Computed values

Crystal, Space group, Theory, C_abs/V of a small sphere in water (400–700 nm) [μm²/μm³], C_abs/V of a small sphere in water (700–1350 nm) [μm²/μm³]
Ca2Pd3As, R-3m, DFT (r2SCAN), 26, 6.0
CuAg₄Au₅ intermetallic, P4/mmm, DFT (r2SCAN), 34, 0.90
Ca3MgAl, Cmcm, DFT (r2SCAN), 31, 6.0
YbAu2In, Fm-3m, DFT (r2SCAN), 27, 1.8
Co₈Pd intermetallic, I4/mmm, DFT (r2SCAN), 14, 3.7
vanadium tungsten silicide V₃W₂Si₃, Ibam, DFT (r2SCAN), 12, 4.0
PdSiP, C2/m, DFT (r2SCAN), 11, 3.3
BiCu3Cr4O12, Im-3, r²SCAN+U, 5.8, 6.2
La2YS3, P-3m1, DFT (r2SCAN), 54, 6.9
CaYCu2Si4, Amm2, DFT (r2SCAN), 15, 5.6
Ba₂AlSn₂ intermetallic, C2/m, DFT (r2SCAN), 16, 6.6
magnesium rhodium silicide Mg₅Rh₆Si, Cmmm, DFT (r2SCAN), 22, 7.1
Sr2Ag3ZnAl4, P-4m2, DFT (r2SCAN), 27, 4.9
Rh₄AgIn₅ intermetallic, P4/mmm, DFT (r2SCAN), 21, 6.2
Sc₃IrPd₂Sn₃ intermetallic, P-62m, DFT (r2SCAN), 12, 3.9
Ti₆ON₅, C2/m, DFT (r2SCAN), 48, 2.6
La₁₂Ni₆Ag intermetallic, Im-3, DFT (r2SCAN), 19, 4.4
Sc2ZnSn, P4/mmm, DFT (r2SCAN), 15, 7.4
NbPt2Cu, P4/mmm, DFT (r2SCAN), 12, 3.9
silver cobalt selenide AgCoSe₂, C2/m, DFT (r2SCAN), 12, 2.5
La₃Ir₂PtZn₃ intermetallic, P-62m, DFT (r2SCAN), 16, 4.5
scandium titanium antimonide ScTi₃Sb₂, I4mm, DFT (r2SCAN), 17, 6.1
BaSrCa₂Au intermetallic, P4/mmm, DFT (r2SCAN), 46, 8.6
CoAuSe2, P63/mmc, DFT (r2SCAN), 11, 1.7